Computed values

compound & functional & longest C-F bond length within the adsorbate [Å] \\
\hline
Ir(CF3C(O)CC(CF3)O) adsorbed on Ir(211) & rev-vdW-DF2 & 1.35 \\
SiOC(CF3)(CHC(CF3)(O))(ads) on Ru(0001) & rev-vdW-DF2 & 1.38 \\